Calculated properties

Calculations on barium zincate (BaZnO2) in P3121, no. 152 with r²SCAN yield an electronic permittivity by r2SCAN of 3.87.